At the rev-vdW-DF2 level, the reaction WCl5* → WCl4* + Cl* on Si-terminated tetragonal WSi2(112) precovered with 4.8 CH3 per nm² (1.24 nm² cell) (remark: the surface itself rearranges; the layer rearranges into a higher form than its reference, and a lower one may exist; getting through the layer probably has a higher barrier) shows a W-Cl bond length in the transition state (breaking bond) of 3.26 Å, a ν$_{imag}$ of the transition state (magnitude, slab frozen) of 76 1/cm, a transition-state net Bader charge of the adsorbate of -1.00 e and a zero-point energy correction to the forward activation energy of -0.01 eV.